[r²SCAN and r²SCAN+rVV10] As4Ga3In (P-43m, No. 215): static dielectric constant κ = 14.3
[r²SCAN and HSE06] BaCuO7V2 (Pnma, No. 62): static dielectric constant κ = 8.9